| Compound | Symmetry | Functional | Result |
|---|---|---|---|
| NiMoSi | Cmcm, no. 63 | DFT-r2SCAN | shear modulus 145.6 GPa; Young's modulus 370 GPa |
| WTa2B4 | Immm, no. 71 | DFT-PBE | formation energy -0.54 eV per atom |
| Os3Mn | P-6m2, no. 187 | DFT-r2SCAN | magnetic moment 0.00 μB per atom |
| Ta5B12 | P6/mmm, no. 191 | DFT-PBE | volume 9.5 Å³ per atom |
| CaGeOTeS | P212121, no. 19 | HSE06+D3 | volume 21.9 Å³ per atom |
| Na4Tl3FeO8 | C2/m | r²SCAN+U | formation energy -1.38 eV per atom |
| Al2SrSe4 | Cccm, no. 66 | r²SCAN+rVV10 | bulk modulus 37 GPa |
| Mn4NCl5 | C2 | r²SCAN+U | volume 20.4 Å³ per atom |